Computed values

ZnBaGe₃ (No. 107), (100) surface, 4.7 Å thick by PBEsol => surface energy 0.62 J/m²
Ga₃Cu₂Sc₃ (No. 63), point defect Lu_Sc (next to 4 Cu, 7 Ga and 4 Sc), 1 out of 18 by r2SCAN+SOC => density of states within about 0.4 eV of the Fermi level 0.558 states/eV per atom
Pt₄Mo (No. 87), (100) surface, 9.3 Å thick by r2SCAN+SOC => density of states within about 0.2 eV of the Fermi level 0.861 states/eV per atom
wolframite-type TaGaO₄, point defect Bi_Ta, 1 out of 8 by LDA (remark: doubtful: it includes the strain energy of another functional's geometry) => substitution energy 8.64 eV
SrTeO₄ (No. 13), (001) surface, 10.6 Å thick by TPSS => ionization potential 6.13 eV
GaRh₂CaGe (No. 129), (100) surface, 6.2 Å thick by PBEsol => density of states within about 0.2 eV of the Fermi level 0.452 states/eV per atom
ScNi2Cu4 (I4/mmm), Lu substituting for Sc, 1 in 4 by HSE06 => density of states within about 0.4 eV of the Fermi level 0.375 states/eV per atom
LaCrS3 (Pnma), (010) surface, 3.8 Å film by HSEsol => ionization potential 5.81 eV
Sn₂Pd₄ScY (No. 166), (112̄0) surface, 6.9 Å thick by OFR2 => work function 3.77 eV
AgLiCs₂BrCl₃ (No. 25) by HSE06 => median energy of the optical transitions 10.82 eV
AlPtCoTi (No. 160), point defect Sc_Ti, 1 out of 8 by HSE06 (remark: doubtful: it includes the strain energy of another functional's geometry) => substitution energy 0.28 eV
MoNiO₄ (No. 63), (110) surface, 14.1 Å thick by optB88-vdW (remark: doubtful: it includes the strain energy of another functional's geometry) => surface energy 2.27 J/m²
AuRbK₃Br₂Cl (No. 6) by PET-OMAD-S (machine-learned potential) => transverse speed of sound in a polycrystal 1.471 km/s, elastic Debye temperature 148.5 K
CsKUBr6 (F-43m) by PBEsol (remark: doubtful) => calculated band gap 0.00 eV
In2Ga4Te3S3 (Cm), sheet, 1 layer by r2SCAN+D3(BJ) => mean distance to the nearest neighbour 2.483 Å, height between the outermost atoms 5.578 Å, lattice constant a 3.931 Å, lattice constant b 22.61 Å
AgLaSb₂ (No. 129), neutral point defect Bᵢ, 32-atom simulation cell by r2SCAN (remark: doubtful) => density of states within about 0.4 eV of the Fermi level 0.188 states/eV per atom
TiZr₂Hf₂Se₁₀ (No. 156), neutral point defect Zr_Hf (site 1 of 2), 45-atom simulation cell, with respect to the elemental phases by mBEEF (remark: doubtful: it includes the strain energy of another functional's geometry) => defect formation energy -0.13 eV
LaCN₂F (No. 63) by HSE06 => energy of formation -1.78 eV per atom
TaMnRuGa (F-43m), (110) surface, 4.3 Å film by PBEsol => calculated band gap 0.00 eV
Sc₂LaO₄ (No. 227), neutral point defect V_Sc, 56-atom simulation cell, with respect to the elemental phases by PBEsol (remark: doubtful) => defect formation energy 1.10 eV
Zr4CuGa (P4/mcc), (101) surface, 4.1 Å film by EV93 => density of states within about 0.2 eV of the Fermi level 1.242 states/eV per atom
CuAg (No. 166), (112̄0) surface, 4.1 Å thick by EAM (force field) => surface energy 1.19 J/m²
Sc₂LuYO₆ (No. 146), neutral point defect Yᵢ, 40-atom simulation cell, with respect to the elemental phases by PBEsol => defect formation energy 4.47 eV
Cu2B2SSe3 (C2), P substituting for S, 1 in 4 by LDA (remark: doubtful: it includes the strain energy of another functional's geometry) => substitution energy 1.12 eV